amorphous gallium zinc oxide with an atomic Ga:Zn ratio of 5:1, O atom (bonded to 2 Ga and 1 Zn; 2.76 Å from the defect) at an O vacancy with one H 2.0 Å away (charge -1; as H on metal; the missing O was bonded to 3 Ga; the metals nearest to the vacant site are Ga at 1.2 Å, Ga at 1.5 Å, Ga at 2.9 Å, Ga at 3.3 Å and Ga at 3.5 Å) / r²SCAN (remark: not checked against measurements; a learned potential made the glass; metals trap two of the electrons; includes a lasting rearrangement of the glass; without the cell's charged background, about 0.2 eV higher per unit of positive charge; with the core hole its sign may differ) / initial-state O 1s core-level binding energy shift relative to the O average in the defect-free film -0.51 eV / initial-state O 1s core-level binding energy shift relative to the same atom in the defect-free structure -0.12 eV
dimer-reconstructed Si(100)-(2×1) surface with each dimer atom capped by one Cl, etch step (*Si)2SiCl2 + Br(g) → (*Si)SiBrCl2 + *Si• (Br• breaking the Si-Si back bond; once the site has reacted with 1 Cl2), surface unit cell of 1.18 nm² / rev-vdW-DF2//r2SCAN+rVV10 (remark: r2SCAN+rVV10 missed its lab check on barriers; includes the strain of a crowded layer; semilocal DFT tends to lower or remove radicals' barriers; the path was followed in a higher electronic state; without the halogen atom's spin-orbit coupling) / transition-state energy vs. reactants at infinite separation -0.34 eV
cubic diamond (carbon), complex formed by a substitutional arsenic atom and a carbon self-interstitial, lowest-energy structure taken separately for each charge / HSE (remark: the spin is unsure) / lowest principal elastic dipole moment at charge +1 and E<sub>F</sub> = E<sub>v</sub> (positive sign: defect expands the lattice) 43.1 eV / elastic dipole P<sub>mid</sub> (intermediate eigenvalue, positive for outward expansion of the crystal), charge +1, E<sub>F</sub> = VBM 48.6 eV / largest eigenvalue of the defect force-dipole tensor at charge +1, with the Fermi level at the valence band edge (positive when the defect expands the lattice) 93.1 eV
4H-silicon carbide, fluorine interstitial, 4H, q = +1, n<sub>def</sub> = 1×10²⁰ cm⁻³, without phonon-carrier scattering, isotropic average / r2SCAN + T-matrix and Boltzmann transport (remark: this method missed its lab check on dopants that give free carriers; the defect's scattering is probably a little low; rough, as an atom is too loosely held to be harmonic) / lattice thermal conductivity κ<sub>L</sub> at room temperature with the defect modeled as a massless force-constant perturbation 264 W/mK
Sn_i in amorphous Si<sub>2</sub>N<sub>2</sub>O, E<sub>F</sub> halfway between the valence and conduction band edges / r2SCAN+rVV10 on r2SCAN geometries (remark: not checked against measurements; a learned potential made the glass; no lower charge was tried; the guest binds to a flaw of the glass in some cells) / equilibrium charge state 0.00 e
aqueous Si-Si bond cleavage of SiF<sub>2</sub>-Si by water with NH<sub>3</sub> assisting, ten-atom silicon cage capped with H, edge site, as on the (100) face (cluster model), 3 additional explicit water molecules, 1 M etchant, associative mechanism / PBE0-D3(BJ)/SMD//B3LYP-D4 (remark: this method missed its lab check) / free-energy change for forming the third intermediate (cleaved bond, new group at the reaction centre) from the separated reactants at 25 °C -2.8 kJ mol⁻¹ / G<sub>rel</sub> of the 4th TS (H transfer, 25 °C, zero at separated reactants) -0.1 kJ mol⁻¹ / product-complex free energy at 25 °C, referenced to the free reactants -77.8 kJ mol⁻¹
freestanding (01-12)-oriented α-Al<sub>2</sub>O<sub>3</sub> (corundum structure, R-3c) film 8 cation layers thick, p(2×2), bare surfaces, 1 La_Al per 97 Å² cell in the top cation layer, hkl on a = 4.8, b = 4.8, c = 13.0 Å / LDA on r2SCAN+rVV10 geometries (remark: not checked against measurements) / solution energy (taking up hexagonal La2O3 and giving off corundum) -0.599 eV per La / E<sub>vac</sub> offset change vs. undoped film (dopant-side face − far face) -1.25 eV
film of HfO<sub>2</sub> on SiO<sub>2</sub>-covered Si(001), O atom (bonded to 3 Hf at 1.98 to 2.20 Å; 2.8 Å from the defect's centre; 4.6 Å into the amorphous HfO2 from the SiO2/HfO2 interface nearest the channel's upper face) at an O vacancy (charge 0; 3.5 Å into the amorphous HfO2 from the SiO2/HfO2 interface nearest the channel's upper face) in a stack / HSE (remark: one small model of the interface) / q_O (IAO, ground state) -0.74 e
amorphous gallium zinc oxide with an atomic Ga:Zn ratio of 2:1, Ga atom (bonded to 4 O at 1.81 to 1.88 Å) (the higher in coupling of 2 such), defect-free quenched configuration #5 / r²SCAN (remark: such values missed their lab check; a learned potential made the glass; the sign means little, as η is near 1) / ⁷¹Ga quadrupolar coupling constant C_Q 14.3 MHz / asymmetry parameter η of the electric field gradient tensor 0.91
the reaction Rh(Me-amd)(CO)2* → Rh(CO)2* + Me-amd* on Rh(111) precovered with 7.6 CO per nm², 1.57 nm² cell, Me-amd: N,N'-dimethylacetamidinate / harmonic transition-state theory on r2SCAN+rVV10//rev-vdW-DF2 (remark: the same calculation in rev-vdW-DF2 missed its lab check on clean surfaces' barriers; the slab's lower magnetic state isn't used; may be too fast, as any rise to the separated fragments isn't counted) / log10(k<sub>f</sub>/s⁻¹) at 200 °C 7.7 / log10(k<sub>f</sub>/s⁻¹) at 300 °C 8.9 / log10(k<sub>f</sub>/s⁻¹) at 400 °C 9.7
the aqueous cleavage of the Si-N bond of SiF3-NHCH3 (a cluster model of SiCN) by OH⁻, 3 further explicit waters, etchant at 1 mol/L, associative path / r2SCAN-D4/SMD//B3LYP-D4 (remark: this method missed its lab check) / G(TS4) − G(separated reactants) for Si-N cleavage at 25 °C -59.2 kJ mol⁻¹ / product-complex free energy at 25 °C, referenced to the free reactants -110.8 kJ mol⁻¹
V2AlC in P63/mmc, Mg migration by the vacancy mechanism, on Al's site, paired with a vacancy of Al / r²SCAN / magnetic moment of Mg at the transition state 0 μ_B / defect relaxation volume in the saddle-point configuration 5.2 Å3 / shortest Mg-V interatomic distance at the saddle point 2.73 angstrom / shortest Mg-Al interatomic distance at the saddle point 2.83 angstrom
Si dangling bond backed by two O and one Si near the SiO<sub>2</sub>/Si(111) interface, 1.4 Å into the amorphous SiO2 from interface 1, total charge 0, reaction: Si-H → bare Si + H in a nearby bond / r²SCAN (remark: one path at one site in one model; the end is hardly a minimum; the products have a lower arrangement; the same calculation in HSE06 missed its lab check) / reverse energy barrier 0.02 eV / energy change of the reaction (products minus reactants) 3.31 eV
wurtzite gallium(III) nitride in No. 186, niobium atom occupying a gallium lattice site, charge +1, spin 1/2, about C1 symmetry, nucleus: Ga with 4 N at 1.93 to 1.96 Å, 3.28 Å from the atom with the most spin, the higher in isotropic coupling's size of 2 such / PBEsol on HSE06 geometries / ⁶⁹Ga quadrupolar coupling constant C<sub>Q</sub> 10.3 MHz / net spin within the atom's Voronoi cell 0.013 electrons
N at the fcc Cu Σ7 (111) twist GB, at interstitial sites, 0.86 atoms nm⁻² of solute / PBEsol + Landauer transport (remark: the same calculation in r2SCAN missed its lab check on pure metals' clean boundaries; the solute changed the boundary's structure; may not be converged) / excess specific resistance relative to the clean boundary 0.093 fΩ m² / AR 0.199 fΩ m² / electron reflection coefficient R (mean) 18.1 % / conductance per area from the Landauer formula 0.9131 ×10¹⁵ S/m²
SiH3SiH2SiH2 adsorbed on Ni-terminated δ-Ni2Si(100) (axes b < a < c) precovered with 5.7 Cl per nm², 1.05 nm² cell / RPBE//rev-vdW-DF2 (remark: the same calculation in rev-vdW-DF2 missed its lab check on clean surfaces; an adsorbate has partly split) / formation energy with SiH<sub>4</sub>(g) and H<sub>2</sub>(g) as reference states -0.13 eV / adsorption energy difference from the bare surface (positive if weaker) 2.36 eV
Sb-substituted InGaZnO<sub>4</sub> (R3m, 11.1% of the Zn sublattice, 1.4×10²¹ cm⁻³), Ga and Zn ordered into separate layers, periodic C<sub>1h</sub> impurity centers in the neutral charge state, lattice vectors from r2SCAN before doping, SOC off / LAK on r2SCAN geometries (remark: not checked against measurements; another form is close in energy, and other methods may prefer it) / ΔE<sub>V</sub> on doping (host-core aligned) -0.160 eV / spectral weight P<sub>Km</sub>(k) of the valence band edge state 78 % / antimony character of the valence band edge 0.3 % / ΔE<sub>CBM</sub> (doped minus undoped, host cores aligned) 0.551 eV / Bloch character retained by the conduction band edge 57 % / CBM weight on Sb 14 %
polar o-Hf<sub>0.25</sub>Zr<sub>0.75</sub>O<sub>2</sub> with 6.25% of the cations replaced by Ba and 3.12% of the O sites left vacant as compensation, unstressed, one Zr<sub>23</sub>Hf<sub>7</sub>Ba<sub>2</sub>O<sub>62</sub> SQS, uniform polarization inversion, polar → tetragonal → reversed polar / HSE06 on r2SCAN+rVV10 geometries (remark: not checked against measurements; the tetragonal structure is distorted; the reversed state isn't stable) / energy barrier to the tetragonal phase 29.4 meV per formula unit
cubic indium(III) phosphide in No. 216, indium antisite on the phosphorus site, total magnetization (μB): 2 for q = +2, 3 for q = +1 / HISS (remark: the spin is unsure; from an extrapolated curve; such barriers missed their lab check, and real ones can be far lower) / classical barrier to electron trapping by the defect in charge state +2, from configuration-coordinate curves 0.25 eV
the aqueous cleavage of the Si-O bond of Si(CH3)2-O in the ring Si(CH3)2O(SiH2O) (a cluster model of a low-k organosilicate) by HF, 3 further explicit waters, etchant at 1 mol/L, associative path / r2SCAN-D4/SMD//B3LYP-D4 (remark: this method missed its lab check; the change with temperature is unreliable; a structure keeps a stray imaginary mode) / log10 of the Eyring rate constant per bond (s⁻¹) at 80 °C and 1 M etchant 6.7
diamond-cubic germanium, complex formed by a substitutional nitrogen atom and a substitutional tin atom, at the measured lattice, charge -1, Cs symmetry, local vibrational mode: the 2nd highest of 2 / r²SCAN (remark: the structure may be metastable in r2SCAN) / harmonic ¹⁴N → ¹⁵N isotope shift for the defect N atom -16.9 1/cm
amorphous SiOCN with 11 at.% H (Si<sub>40</sub>O<sub>40</sub>N<sub>18</sub>C<sub>10</sub>H<sub>14</sub> model), reaction Si-C + CH3OH → Si-OCH3 + H-C of one molecule with one Si-C bond, one typical bond, r = 1.84 Å, θ(Si–C–X) = 105°/109°/114°, nearest neighbors of attacked Si: 1 O and 3 C, of leaving C: 2 H and 2 Si / transition-state theory on r2SCAN+rVV10 (remark: not checked against measurements; the glass is a bond-switching model; no tunnelling or back reaction) / log10(A/s⁻¹) at 25 °C (ZPE term included in A) 12.4 / log10 of the rate constant in s⁻¹ from the pre-reaction complex at 400 °C -14.4 / common logarithm of the rate per bond in s⁻¹ at sorption equilibrium with 1 bar of gas at 400 °C -16.4 / log10(A/s⁻¹) at 400 °C (ZPE term included in A) 11.4 / log10 of the rate constant in s⁻¹ from the pre-reaction complex at 900 °C -3.7 / common logarithm of the rate per bond in s⁻¹ at sorption equilibrium with 1 bar of gas at 900 °C -7.8
glassy La<sub>2</sub>Si<sub>2</sub>O<sub>7</sub>, one H2O molecule / r2SCAN on r2SCAN+rVV10 geometries (remark: not checked against measurements; a learned potential made the glass; for the intact gas, which may also react with the glass; in some cells counted from a lower form of the glass, or a lower site may be missing, or the energy may include a settling of the glass) / median over 5 cells of the minimum solution energy (relative to the free gas, negative if bound) -0.82 eV
gas-phase ligand exchange YCp3 + Al(CH3)3 → Y(CH3)Cp2 + Al(CH3)2Cp / collision-limit rate theory on ωB97M-V//ωB97X-D3(BJ) (remark: not checked against measurements; no saddle was found, and the real rate may be far lower) / log10 per-collision reaction probability (upper bound, 100 °C, high-pressure limit) -14.2 / log10 per-collision reaction probability (upper bound, 200 °C, high-pressure limit) -10.7 / log10 per-collision reaction probability (upper bound, 300 °C, high-pressure limit) -8.4 / log10 per-collision reaction probability (upper bound, 400 °C, high-pressure limit) -6.8
gas-phase reaction InH2(SiH3) → InH(SiH3) + H / PBE0-D3(BJ) (remark: not checked against measurements) / reaction entropy at a temperature of 298 K and a pressure of 1 bar 112 J/(mol K)
extra Sc atom in porous organosilicate dielectric (SiCOH) with 2 CH3 : 3 Si, total cell charge 0, mean over cells of the lowest-energy site / r²SCAN (remark: this method missed its lab check; the glass is a bond-switching model) / NN distance around Sc 1.92 angstrom
reaction of RhCl(CO)<sub>2</sub> with CH<sub>3</sub>CH<sub>2</sub>OH to form Rh(CH<sub>3</sub>CH<sub>2</sub>O)(CO)<sub>2</sub> and HCl in the gas phase / PW6B95-D3(BJ)//ωB97X-D3(BJ) (remark: the same calculation in ωB97M-V missed its lab check on activation energies; the saddle lies below the separated products) / enthalpy of activation at 298 K (singlet pathway, from separated reactants) 34.7 kJ mol⁻¹
polar o-phase (Pca21) ZrO<sub>2</sub> (001) film with 6 layers of metal ions and vacuum on both sides, polarization axis c, 1×2 in-plane supercell with 2 H⁺ bound to the negatively poled face and 2 OH⁻ to the positively poled face, 1 Hf replacing Zr per 53 Å² in the latter's outermost cation layer / r2SCAN on r2SCAN+rVV10 geometries (remark: not checked against measurements) / solution energy (taking up monoclinic HfO2 and giving off monoclinic ZrO2) 0.021 eV per Hf
V_O–2H complex near the o-Hf<sub>0.5</sub>Zr<sub>0.5</sub>O<sub>2</sub>(100)/a-SiO<sub>2</sub> interface, within non-crystalline SiO<sub>2</sub>, 5.7 Å from interface no. 1 / r²SCAN (remark: one site in one model; includes a wider rearrangement of the stack; the same calculation in HSE06 missed its lab check) / position of the +2/0 level above the valence-band top of orthorhombic Hf<sub>0.5</sub>Zr<sub>0.5</sub>O<sub>2</sub> 2.54 eV
gaseous CoH(CO)2, name: dicarbonylhydridocobalt / binary-encounter-Bethe (BEB) theory on G0W0 levels//ωB97X-D3(BJ) (remark: not checked against measurements) / electron collisional ionisation rate coefficient in a Maxwellian plasma with kT_e = 2 eV 3.4e-16 m³/s / electron collisional ionisation rate coefficient in a Maxwellian plasma with kT_e = 3 eV 2.2e-15 m³/s / electron collisional ionisation rate coefficient in a Maxwellian plasma with kT_e = 5 eV 1.2e-14 m³/s / electron collisional ionisation rate coefficient in a Maxwellian plasma with kT_e = 10 eV 6.3e-14 m³/s
amorphous In-Zn oxide (In:Zn = 2:1), In atom (bonded to 5 O at 2.01 to 2.21 Å), defect-free, quenched sample 8 / r²SCAN (remark: such values missed their lab check, which had only other elements; a learned potential made the glass) / indium-115 quadrupolar coupling C_Q 384 MHz / asymmetry parameter η of the electric field gradient tensor 0.67
an extra K atom in amorphous Ta3N5, charge +1, mean over cells / HSE06 on r2SCAN geometries (remark: not checked against measurements; a learned potential made the glass; a lower path may be missing; the glass settles at the lowest site, which raises the barrier) / barrier to diffuse 10 Å from its lowest-energy site 5.91 eV